Computed values

## MgZn$_7$S$_7$Se in P3m1, #156, neutral Zn vacancy (V$_{\mathrm{Zn}}$) (site 2 of 7), 48-atom cell
HSE results
remark: doubtful: a hybrid seldom loses a moment, so this one has probably kept a false state from its start
calculated widest gap in the density of states around E$_F$: 2.753 eV
calculated energy of the lowest unoccupied state relative to the highest occupied state: 0.000 eV
net spin magnetization integrated over the cell: 0.005 Bohr magnetons
largest local spin magnetic moment μ$_{spin}$: 0.002 Bohr magnetons

## SmRu$_3$B$_2$ in P6/mmm, #191
GGA-PBEsol results
electronic DOS in a window of about ±0.4 eV centered on the Fermi energy: 1.639 states/eV per atom
spin polarization ratio near the Fermi energy: 61.55 %
largest local spin magnetic moment μ$_{spin}$: 5.387 Bohr magnetons

## Sn$_4$S$_5$Te$_3$ in Pm, #6, neutral Sn vacancy (V$_{\mathrm{Sn}}$) (site 2 of 4), 24-atom cell
DFT-LDA results
electronic DOS in a window of about ±0.4 eV centered on the Fermi energy: 0.232 states/eV per atom

## CsKCl$_2$F$_2$ in I4mm, #107, neutral Cl vacancy (V$_{\mathrm{Cl}}$) (5-fold site), 30-atom cell
GGA-PBEsol results
net spin magnetization integrated over the cell: 1 Bohr magnetons
largest local spin magnetic moment μ$_{spin}$: 0.495 Bohr magnetons

## Ti$_2$AlO$_5$(001) surface in Cmcm, #63, 9.7 Å film
BLYP+U results
remark: doubtful: it includes the strain energy of another functional's geometry
surface energy: 1.29 J/m^2

## CoAl$_2$TeO$_8$ in Cmmm, #65
PET-OMat-S (machine-learned potential) results
bulk modulus K: 187 GPa

## NaSrTa$_2$O$_6$ in Cmmm, #65, neutral O vacancy (V$_{\mathrm{O}}$) (site 2 of 3), 30-atom cell, from the pure elements
HSE results
remark: doubtful: it includes the strain energy of another functional's geometry
ΔE$_f$: 6.67 eV

## Au$_3$Zn(11-20) surface in P-6m2, #187, 7.3 Å film
HSEsol results
work function φ: 4.70 eV

## Mg2Pt3Al in Cmmm, (010) surface, 18.5 Å film
HSE results
calculated energy gap: 0.00 eV

## La5Pt2Sn in Fmmm
HSE results
electronic DOS in a window of about ±0.4 eV centered on the Fermi energy: 0.751 states/eV per atom

## W$_2$S$_3$Se in R3m, #160
PET-MAD-S 1.6+D3(BJ) (machine-learned potential) results
bulk modulus K: 65 GPa

## MgTi2Rh3 in P4/mmm, neutral Ti-on-Rh antisite (next to 4 Mg, 6 Rh and 4 Ti), 24-atom cell, from the pure elements
r2SCAN+SOC results
ΔE$_f$: 2.50 eV